Simulation summary

formula  symmetry  system  method  remark  formation energy [eV/atom]
Ru2Co3AgAl6  P-3m1, no. 164  -  DFT (PBEsol)  doubtful: it includes the strain energy of another functional's geometry  -0.48
Ti3Nb2Ru5  P2/m, no. 10  -  SCAN  doubtful: it includes the strain energy of another functional's geometry  -0.63
In6P2AsSb3  Pmm2, no. 25  -  DFT (PBEsol)  -  -0.10
Ga4NAsSb2  R3m  -  DFT-LDA  -  0.02
Ba2LaTaO6  R-3, no. 148  -  DFT-LDA  doubtful: it includes the strain energy of another functional's geometry  -3.49
Hf2Si2SeS  P4mm, no. 99  -  MACE-MPA-0 (machine-learned potential)  -  -1.07
Sr2HfRuO6  C2/m, no. 12  -  LAK  doubtful: it includes the strain energy of another functional's geometry  -2.96
TiMoS2Se2  -  sheet  DFT (PBEsol)  -  -0.88
NaLiMn4S8  F-43m  -  r2SCAN meta-GGA  doubtful: it includes the strain energy of another functional's geometry  -0.87
Tl4C3  R-3m, no. 166  -  DFT (PBE)  -  1.62
ScTaP2  P-6m2  P-6m2 order with 5% unlike pairs  DFT (PBEsol)  -  -1.08
1T-HfSe2  P-3m1, no. 164  -  PBE+D3(BJ)  -  -1.33